We ran HSE on Hf2SiGeO8 in I-4m2 and found that its calculated E_gap is 6.88 eV.

We ran r²SCAN+D3(BJ) on SeOCl₂ in P2₁/m and found that its calculated E_gap is 3.23 eV.

When ordered TlCu₃Se₀.₅S₁.₅ in Cm is calculated with HSE, the calculated E_gap is 1.11 eV.

When GaAl₂BAs₄ in Pm is calculated with DD-r²SCANH, the calculated E_gap is 1.62 eV.

When wurtzite ZnS in P6₃mc (strained +3% in shear between [0001] and [112̄0]) is calculated with DD-PBE0, the calculated E_gap is 3.44 eV. Measurements on unstrained ZnS (2H, P63mc) find a band gap of 3.91 eV (2 K, gap at Gamma).

When Cu₂ZnGeSeSTe₂ in Cm (lattice parameters set to Cu₂ZnSiSeSTe₂ values) is calculated with r²SCAN, the calculated E_gap is 0.00 eV.

We ran B3PW91 on HfIrBi in F4̄3m (lattice parameters set to HfCoBi values) and found that its calculated E_gap is 1.64 eV.

When PtNiCu₂ in P4/mmm is calculated with HSE, the calculated E_gap is 0.00 eV.